First-principles data

formula; case; method; remark; result
α-cristobalite SiO2(101) with 4.9 single silanols per nm²; "N atom (in C2H8NSi; bonded to 2 C and Si; accepting an H bond from O) of the adsorbed product of the step O-SiH(NMe2)2* → O-SiH2(NMe2)* + MeN=CH2 (earlier: SiH(NMe2)3 binds at O-H and loses NMe2 as HNMe2), coverage 0.61 per nm²"; PBEsol ΔSCF on r2SCAN+rVV10 geometries; "its lab check passed, but had no case like this; the product may have lower forms"; nitrogen 1s ionisation energy referred to the adsorbate-free surface's vacuum level after calibration against a single measured line 404.96 eV
H/Ru(0001) (1 ML, fcc hollow); N atom (bonded to 2 H and N) of intact adsorbed N2H4, 0.99 nm⁻² coverage; r2SCAN ΔSCF on r2SCAN+rVV10 geometries; -; N 1s core-level binding energy relative to E_F (calibrated against one experimental peak) 399.78 eV